{"formula": "o-HfO2", "sg": "Pca2_1, no. 29", "case": "C_O-Y_Hf associate, charge 0, at a 4-fold site of O, C1 symmetry, atom: the defect's C, with 1 O, 3 Hf and 1 Y as neighbours", "xc": "DFT-r2SCAN", "on-site force constant along the stiffest axis (all other atoms fixed) [eV/Å²]": 23.9, "on-site force constant along the intermediate principal axis (all other atoms fixed) [eV/Å²]": 18.2, "lowest eigenvalue of the single-atom Hessian (all other atoms frozen) [eV/Å²]": 10.3}
{"formula": "3C-SiC", "sg": "F-43m, no. 216", "case": "Au_Si, spin magnetic moments of 1 and 2 μB in charge states +2 and +1, respectively", "xc": "DFT-r2SCAN", "remark": "one charge would lose its carrier to a band; such values missed their lab check", "photoluminescence linewidth at 0 K for recombination of a conduction-band electron with the defect in charge state +2 [eV]": 0.29}
{"formula": "reactant complex (RC) of the protolysis MoH3Cl(g) + H2(g) → MoH4(g) + HCl(g)", "case": "triplet multiplicity", "xc": "ωB97X-D3(BJ)", "relative entropy at 298 K and 1 bar (vs. separated reactants) [J/(mol K)]": -99.8, "d(Mo–H) of the additional bond between the reactants [Å]": 1.93, "order of the additional molybdenum-hydrogen bond between the two reacting species from Mayer analysis": 0.28, "Hirshfeld charge of the first reactant fragment [e]": -0.08, "fragment spin population of reactant 1": 1.93}
{"formula": "initially bare hexagonal La2O3(0001), after adsorbing 3.3 HCl per nm²", "case": "1.20 nm² cell", "xc": "r2SCAN+rVV10", "remark": "a rebuilt layer, which a real surface needn't reach; from a provisional projection", "average Cl–La ICOHP of added Cl bonded to 3 La [eV]": -2.21, "ICOBI bond index of the Cl–La bonds, averaged over added Cl with La coordination number 3": 0.34}
{"formula": "reconstructed adsorbate-free β-Si3N4(0001)", "case": "one impact of a neutral 50 eV Ar atom, impacting along the normal, with in-plane distances of 1.78 Å from N (0.8 Å below the surface top) and 0.46 Å from Si (1.9 Å below the surface top), at 0 K", "xc": "r2SCAN molecular dynamics", "remark": "one trajectory, not a mean", "final KE of the retained atoms (t = 298 fs) [eV]": 7.23, "net potential energy gained by the end of the 298 fs simulation [eV]": 8.97, "time-integrated power lost through damping to the surrounding solid at the end of the 298 fs trajectory [eV]": 30.91}
{"formula": "zinc-blende GaAs", "sg": "F-43m, no. 216", "case": "Cu_Ga-Si_As associate, charge -1, atom: Cu with 3 As at 2.35 Å and 1 Si at 2.40 Å, part of the defect", "xc": "DFT-r2SCAN", "ground-state q_Bader(Cu) [e]": 0.09}
{"formula": "pristine RuO2(110)", "case": "ordered monolayer of the amine C18H39N (R-NH2 → RNH2*, R = octadecyl)", "xc": "BEEF-vdW on rev-vdW-DF2 geometries", "remark": "not checked against measurements; r2SCAN+rVV10's magnetism here may be an artefact; a small difference, which magnifies errors; at one density or more, without spin, though the layer may be magnetic", "incremental reaction energy per added molecule (2.55 → 3.40 nm⁻², negative if exothermic) [eV]": -1.8, "incremental reaction energy per added molecule (3.40 → 5.10 nm⁻², negative if exothermic) [eV]": -1.0}
{"formula": "Ge(100)-(2×1), with one OH and one H on each dimer, and every OH on the same side of the row", "case": "C atom (in C5H5Mg; bonded to H, 2 C and Mg; one of 5 alike) of the adsorbed product of the step O-H* + MgCp2 → O-Mg(C5H5)* + CpH, coverage 0.78 per nm²", "xc": "r2SCAN on r2SCAN+rVV10 geometries", "remark": "the product may have lower forms", "Bader atomic charge q(C) in the electronic ground state [e]": -0.21, "q_Bader(C) with the core hole (hole charge included) [e]": -1.28, "screening electrons gained by the adsorbate with the core hole (Bader count, which overstates charge transfer)": 0.08, "spread of the C 1s initial-state shifts across like atoms (highest minus lowest) [eV]": 0.08}
{"formula": "HfZrO4", "sg": "Pc", "case": "Si on Hf's site next to Si on Hf's site, polar orthorhombic phase, Hf and Zr in alternate (001) planes, charge -1, spin 1/2, about C1 symmetry, nucleus: O with 1 Si at 1.67 Å and 2 Zr at 2.19 to 2.38 Å, 2.38 Å from the atom with the most spin", "xc": "DFT-HSE06", "remark": "this charge is never the stable one", "isotropic part of the ¹⁷O hyperfine tensor [MHz]": -1.22, "¹⁷O dipolar hyperfine coupling T (A∥ = a_iso + 2T) [MHz]": -3.23, "¹⁷O quadrupole coupling constant [MHz]": -3.65, "quadrupole asymmetry parameter": 0.65, "Voronoi spin population of the atom [electrons]": 0.044, "p contribution to the site's PAW-sphere spin magnetisation [electrons]": 0.010}
{"formula": "tetragonal TaAs", "sg": "I4_1md, no. 109", "case": "unsupported 1.17-nm-thick nanosheet with (001) faces, made, non-symmetric slab, 8 layers of atoms, tantalum-terminated upper face decorated with ordered oxygen adatoms at an areal density of 8.4 nm⁻²", "xc": "PBEsol on rescaled r2SCAN geometries", "remark": "not checked against measurements", "adsorption energy per O atom relative to ½ O2 (negative = bound, no ZPE) [eV]": -4.77}
{"formula": "alpha-quartz SiO2", "case": "Al_Si-Li_i associate, charge -1, spin 1/2, about C1 symmetry, nucleus: O with 2 Si at 1.60 to 1.67 Å, 1.67 Å from the atom with the most spin", "xc": "PBEsol on HSE06 geometries", "remark": "this charge is never the stable one", "isotropic part of the ¹⁷O hyperfine tensor [MHz]": -96.2, "¹⁷O dipolar hyperfine coupling T (A∥ = a_iso + 2T) [MHz]": -13.8, "¹⁷O quadrupole coupling constant [MHz]": -4.67, "Voronoi spin population of the atom [electrons]": 0.110}
{"formula": "one hydrogen atom introduced into the amorphous Cu60Zr40 structure", "case": "averaged over the simulated samples", "xc": "r2SCAN on a learned potential's geometries", "remark": "a learned potential made the glass", "⟨l⟩ along the easiest endless path [Å]": 1.4}
{"formula": "gas-phase dissociative ionization e⁻ + BCl2(SMe) → BCl2 + SMe⁺ (rearranged) + 2 e⁻", "xc": "ωB97M-V//ωB97X-D3(BJ)", "remark": "not checked against measurements", "thermochemical threshold at 0 K [eV]": 12.35}
{"formula": "a regular Si-Si bond with added S near the interface of SiO2 on Si0.5Ge0.5(001) strained to Si", "case": "1.6 Å into the Si0.5Ge0.5 from interface 1", "xc": "DFT-r2SCAN", "remark": "one site in one model; not checked against measurements", "Eb(S) at constant q = 0 (vs. free S atom, Eb > 0 means bound) [eV]": 3.71, "Eb vs. free S atom (EF = EV of Si0.5Ge0.5, positive when bound) [eV]": 3.71, "Eb vs. free S atom (EF = Ev + Eg/2 in Si0.5Ge0.5, > 0 if bound) [eV]": 3.71, "binding energy with respect to free atomic sulfur for a Fermi level at the Si0.5Ge0.5 conduction-band edge (positive means favourable) [eV]": 3.71}
{"formula": "amorphous InGaZnO4 of low density (5.53 g/cm³)", "case": "O atom (bonded to 1 Ga and 3 Zn; 3.85 Å from the defect) at two interstitial H from a split H2 (charge 0; as one H on metal and a hydroxyl; the metals nearest to either H are Zn at 1.7 Å, Zn at 1.7 Å, Zn at 2.3 Å, Ga at 2.4 Å and Ga at 2.6 Å)", "xc": "LAK on r2SCAN geometries", "remark": "such values missed their lab check; a learned potential made the glass", "¹⁷O C_Q [MHz]": 1.93}
{"formula": "YAl3N4", "sg": "Cm", "case": "Pd on Al's site, an ordered alloy, on the 2a site with 4 N neighbours at a mean 1.95 Å", "xc": "DFT-HSE06", "distance between Pd and its nearest neighbor N in the -1 charge state [Å]": 2.08, "Pd dopant offset from the lattice site at q = -1 [Å]": 0.05, "distance between Pd and its nearest neighbor N in the -2 charge state [Å]": 2.15, "Pd dopant offset from the lattice site at q = -2 [Å]": 0.53, "distance between Pd and its nearest neighbor N in the -3 charge state [Å]": 2.12, "Pd dopant offset from the lattice site at q = -3 [Å]": 0.79}